Calculations on an O atom (neighbours Ga at 1.88 Å (which has 4 O), Ga at 1.95 Å (5 O), Ga at 1.95 Å (4 O); 3.85 Å from the defect) at an O vacancy (charge 0; the missing O was bonded to 2 Ga and 1 Zn; nearest metals Ga at 1.5 Å, Ga at 1.6 Å, Zn at 2.7 Å, Ga at 3.0 Å and Ga at 3.5 Å) in amorphous In-Ga-Zn oxide (In:Ga:Zn = 1:4:1) (1 eV broadening, energy scale calibrated to ZnO's measured peak) with LAK with a full core hole on r2SCAN geometries (remark: such values missed their lab check; a learned potential made the glass) yield a leading-edge position of the O K-edge XAS at σ$_{abs}$ = 0.25 Mb of 532.78 eV, an absorption-weighted mean photon energy ⟨E⟩ at the O K edge from 528 to 548 eV of 538.34 eV, a 1st peak energy in O K-XANES (of 2 peaks) of 534.2 eV and an E$_{peak}$ (O K-edge XAS, 2nd of 2 peaks) of 535.9 eV.